Computed values

compound & space group & case & theory & result \\
\hline
half-Heusler ErPdBi & - & - & HSE & density of states within about 0.4 eV of the Fermi level 0.046 states/eV per atom; spin polarisation near the Fermi level 12.77 %; largest spin moment on one atom 2.986 μB \\
MgZr2In & P4/mmm & - & HSE & density of states within about 0.4 eV of the Fermi level 0.669 states/eV per atom \\
Zr$_5$In$_3$ & #193 & - & HISS & density of states within about 0.4 eV of the Fermi level 0.706 states/eV per atom \\
Ba$_2$Cu$_3$O$_5$ & #12 & substitutional Cr impurity at the Cu site (4-fold site), substituted fraction x = 1/15 & GGA-PBEsol & density of states within about 0.4 eV of the Fermi level 0.379 states/eV per atom; spin polarisation near the Fermi level 12.79 %; net spin moment of the cell 2.715 μB; largest spin moment on one atom 1.856 μB \\
ordered Sr$_{0.5}$Ca$_{0.5}$NbO$_3$ & #121 & substitutional Mg impurity at the Ca site, substituted fraction x = 1/4 & GGA-PBEsol & density of states within about 0.4 eV of the Fermi level 0.304 states/eV per atom \\
Ti$_8$C$_5$ & #166 & - & r²SCAN+SOC & density of states within about 0.4 eV of the Fermi level 0.471 states/eV per atom \\
TiNb$_2$Pt & #131 & - & GGA-PBEsol & density of states within about 0.4 eV of the Fermi level 0.879 states/eV per atom \\
CaAu$_6$Ge$_2$ & #123 & substitutional Ga impurity at the Au site (12-fold site), substituted fraction x = 1/24 & r²SCAN & density of states within about 0.4 eV of the Fermi level 0.296 states/eV per atom \\
VTaO$_4$ & #119 & neutral vacancy on the O sublattice (next to 1 Ta and 2 V), supercell of 30 atoms & GGA-PBEsol & density of states within about 0.4 eV of the Fermi level 0.429 states/eV per atom; spin polarisation near the Fermi level 75.49 %; net spin moment of the cell 11.29 μB; largest spin moment on one atom 1.675 μB \\
FeNi2GeO6 & R3 & - & MS1 & density of states within about 0.4 eV of the Fermi level 0.235 states/eV per atom; spin polarisation near the Fermi level 96.71 %; largest spin moment on one atom 4.119 μB \\
ZrTiTe$_3$ & #2 & - & r²SCAN & density of states within about 0.4 eV of the Fermi level 0.631 states/eV per atom \\
MoVSe$_2$Te$_2$ & #156 & - & HSE & density of states within about 0.4 eV of the Fermi level 0.092 states/eV per atom; spin polarisation near the Fermi level 72.01 %; largest spin moment on one atom 1.310 μB \\